The (11-20) surface of PbSbAsO6 in P312 (7.8 Å film) was studied in HSE06@PBE, where its electron affinity equals 4.41 eV. Within DFT (LDA), the (001) surface of Na3SbS4 in I-43m (10.7 Å film) is found to have an electron affinity of 4.35 eV. Within DFT-r2SCAN, In<sub>2</sub>GaSb<sub>3</sub>(010) surface in Imm2 (20.3 Å slab) is found to have an electron affinity of 4.16 eV. The (100) surface of Cd3STe2 in I-4m2 (4.5 Å film) was studied in DFT-PBE, where its electron affinity equals 3.74 eV. Measurements on CuInSe2 (chalcopyrite, I-42d) find an electron affinity of 4.58 eV (300 K). chalcopyrite copper indium selenide(110) surface (8.3 Å slab) was studied in HSE06+D3(BJ) (remark: doubtful: differences from other cells or methods may come from unequal k-meshes, smearings or other settings), where its electron affinity equals 4.22 eV. The (10-10) surface of 2H-SiC in P63mc (13.4 Å film, hydrogen-capped) was studied in DFT-PBEsol, where its electron affinity equals 2.44 eV. Zn<sub>6</sub>SSe<sub>5</sub>(010) surface in Cm (12.1 Å slab) was studied in DFT-PBE, where its electron affinity equals 4.02 eV. Within r²SCAN+D4, the (110) face of NaHS (sodium bisulfide) in P2<sub>1</sub>/m (8.7 Å slab) is found to have an electron affinity of 1.35 eV. Within PW91, a thin (10-10)-oriented layer of InAs (indium monoarsenide) (~8 Å thick) is found to have an electron affinity of 4.20 eV. The (11-20) surface of NaBeAs in P63/mmc (7.6 Å film) was studied in DFT-PBE, where its electron affinity equals 2.83 eV. Within PW91, the (11-20) surface of MgZnO2 in R-3m (4.5 Å film) is found to have an electron affinity of 3.78 eV. The (11-20) surface of GaAlSbBi in R3m (4.5 Å film) was studied in HSE06+D3(BJ), where its electron affinity equals 3.52 eV. Within DFT (LDA), the (100) surface of GaAl2P3 in I-4m2 (3.9 Å film) is found to have an electron affinity of 3.93 eV. A nanosheet of Y<sub>2</sub>GeI<sub>2</sub> in R-3m (layer count 3) was studied in r²SCAN0, where its electron affinity equals 3.86 eV. A sheet of Tl2O in R-3m (3 layers) was studied in r²SCAN+rVV10, where its electron affinity equals 3.95 eV. A thin (010)-oriented layer of CaF<sub>2</sub> (calcium difluoride) (approximately 8 Å thick, with Br on the outermost F sites) was studied in DFT-PBE, where its electron affinity equals 3.54 eV. Within DFT-PBE, the (001) face of ZnTa<sub>2</sub>O<sub>6</sub> (zinc tantalate) in C2 (11.7 Å slab) is found to have an electron affinity of 2.10 eV. A sheet of AlN was studied in RPBE, where its electron affinity equals 1.54 eV. Within DFT (LDA), Ti<sub>2</sub>N<sub>2</sub>O(010) surface in Cmc2<sub>1</sub> (6.0 Å slab) is found to have an electron affinity of 2.90 eV. A nanosheet of InGaS<sub>2</sub> in R3m (1L) was studied in SCAN (remark: doubtful), where its electron affinity equals 4.48 eV. Within DFT-PBE, ScGaN<sub>2</sub>(11-20) surface in P3m1 (10.2 Å slab) is found to have an electron affinity of 2.49 eV. Within DFT-PBE, KRbAu<sub>2</sub>(110) surface in Fm-3m (5.8 Å slab) is found to have an electron affinity of 2.43 eV. A sheet of Cr2O2BrCl was studied in DFT-r2SCAN, where its electron affinity equals 4.71 eV. Within HSE06@PBE, the (100) face of Cs<sub>2</sub>S<sub>3</sub> (dicesium trisulfide) in Cmc2<sub>1</sub> (11.4 Å slab) is found to have an electron affinity of 2.30 eV.